Computed values

the study of doping limits (r2SCAN+rVV10, against HSE06's band edges) gives MgZnSeS [P3m1] an upper limit of the Fermi level under n-type doping, measured down from the CBM of 0.03 eV and a p-type doping limit above the VBM of -0.22 eV.
the study of doping limits (r2SCAN, against HSE06's band edges) predicts that wurtzite-derived Zn$_{2}$PN$_{3}$ has an upper limit of the Fermi level under n-type doping, measured down from the CBM of 0.74 eV and a p-type doping limit above the VBM of 0.47 eV.
the study of doping limits (r2SCAN, against HSE06's band edges) predicts that Ag$_{2}$NO$_{3}$I [P2$_{1}$2$_{1}$2$_{1}$, No. 19] has an upper limit of the Fermi level under n-type doping, measured down from the CBM of 1.55 eV and a p-type doping limit above the VBM of 0.48 eV.
the study of doping limits (r2SCAN+rVV10, against HSE06's band edges) gives ZrSe3 [P21/m] an upper limit of the Fermi level under n-type doping, measured down from the CBM of -0.49 eV and a p-type doping limit above the VBM of -0.82 eV.
the study of doping limits (r2SCAN+rVV10, against HSE06's band edges) predicts that Ga2AlAs3 [I-4m2] has an upper limit of the Fermi level under n-type doping, measured down from the CBM of -0.09 eV and a p-type doping limit above the VBM of -0.57 eV.
the study of doping limits (r2SCAN, against HSE06's band edges) gives CaAl2Si2-type Cd$_{2}$BaAs$_{2}$ an upper limit of the Fermi level under n-type doping, measured down from the CBM of -0.37 eV, a p-type doping limit above the VBM of -0.60 eV and a min(n-type doping limit below CBM, p-type doping limit above VBM) of -0.60 eV.
the study of doping limits (r2SCAN, against HSE06's band edges) gives InO [I4/mmm] an upper limit of the Fermi level under n-type doping, measured down from the CBM of -1.48 eV, a p-type doping limit above the VBM of 0.67 eV and a min(n-type doping limit below CBM, p-type doping limit above VBM) of -1.48 eV.
the study of doping limits (r2SCAN, against HSE06's band edges) gives Dy$_{2}$S$_{3}$ [Pnma, No. 62] an upper limit of the Fermi level under n-type doping, measured down from the CBM of -1.12 eV and a p-type doping limit above the VBM of 0.09 eV.
the study of doping limits (r2SCAN+rVV10, against HSE06's band edges) gives AgNd₃SiS₇ [P6₃, #173] an upper limit of the Fermi level under n-type doping, measured down from the CBM of 0.875 eV.
the study of doping limits (r2SCAN, against HSE06's band edges) gives CaSnO3 [R-3] an upper limit of the Fermi level under n-type doping, measured down from the CBM of 0.14 eV, a p-type doping limit above the VBM of 1.72 eV and a min(n-type doping limit below CBM, p-type doping limit above VBM) of 0.14 eV.
the study of doping limits (r2SCAN+rVV10, against HSE06's band edges) gives Pb2SeS [R-3m] an upper limit of the Fermi level under n-type doping, measured down from the CBM of -0.24 eV and a p-type doping limit above the VBM of -0.51 eV.
the study of doping limits (r2SCAN, against HSE06's band edges) predicts that TaGaSrO$_{5}$ [C2/c, No. 15] has an upper limit of the Fermi level under n-type doping, measured down from the CBM of 0.82 eV and a p-type doping limit above the VBM of 1.71 eV.
the study of doping limits (r2SCAN, against HSE06's band edges) gives cubic Zn$_{3}$N$_{2}$ an upper limit of the Fermi level under n-type doping, measured down from the CBM of -0.91 eV and a p-type doping limit above the VBM of 0.50 eV.
the study of doping limits (r2SCAN, against HSE06's band edges) gives Al$_{14}$Ca$_{12}$O$_{33}$ [I$\bar{4}$, No. 82] an upper limit of the Fermi level under n-type doping, measured down from the CBM of -0.63 eV and a p-type doping limit above the VBM of 1.19 eV.
the study of doping limits (r2SCAN, against HSE06's band edges) predicts that zinc-blende MgTe has an upper limit of the Fermi level under n-type doping, measured down from the CBM of -0.12 eV, a p-type doping limit above the VBM of 0.26 eV and a larger of the doping-limit offsets E$_{C}$ − E$_{lim}$(n) and E$_{lim}$(p) − E$_{V}$ of 0.26 eV.
the study of doping limits (r2SCAN, against HSE06's band edges) gives Ba7W4O19 [C2/m] an upper limit of the Fermi level under n-type doping, measured down from the CBM of 0.01 eV and a p-type doping limit above the VBM of 1.44 eV.
the study of doping limits (r2SCAN, against HSE06's band edges) predicts that Zn$_{2}$CaN$_{2}$ [P$\bar{3}$m1, No. 164] has an upper limit of the Fermi level under n-type doping, measured down from the CBM of 0.13 eV and a p-type doping limit above the VBM of 0.08 eV.
the study of doping limits (r2SCAN+rVV10, against HSE06's band edges) gives AgZnGaSe3 [Cm] an upper limit of the Fermi level under n-type doping, measured down from the CBM of 0.356 eV and a p-type doping limit above the VBM of -0.09 eV.
the study of doping limits (r2SCAN, against HSE06's band edges) predicts that TiSc$_{2}$O$_{5}$ [Cmc2$_{1}$, No. 36] has an upper limit of the Fermi level under n-type doping, measured down from the CBM of 0.49 eV and a p-type doping limit above the VBM of 2.62 eV.
the study of doping limits (r2SCAN, against HSE06's band edges) gives orthorhombic GaLiS$_{2}$ an upper limit of the Fermi level under n-type doping, measured down from the CBM of 0.84 eV and a p-type doping limit above the VBM of 0.71 eV.
the study of doping limits (r2SCAN, against HSE06's band edges) gives Zn$_{2}$K$_{3}$F$_{7}$ [I4/mmm, No. 139] an upper limit of the Fermi level under n-type doping, measured down from the CBM of 1.26 eV.
the study of doping limits (r2SCAN+rVV10, against HSE06's band edges) predicts that chalcopyrite MgSiAs$_{2}$ has an upper limit of the Fermi level under n-type doping, measured down from the CBM of 0.04 eV and a p-type doping limit above the VBM of 0.04 eV.
the study of doping limits (r2SCAN+rVV10, against HSE06's band edges) gives SnNaSbTe$_{3}$ [P3m1, No. 156] an upper limit of the Fermi level under n-type doping, measured down from the CBM of 0.53 eV and a p-type doping limit above the VBM of 0.07 eV.
the study of doping limits (r2SCAN+rVV10, against HSE06's band edges) gives spinel MgY$_{2}$Te$_{4}$ an upper limit of the Fermi level under n-type doping, measured down from the CBM of -0.747 eV and a p-type doping limit above the VBM of 0.01 eV.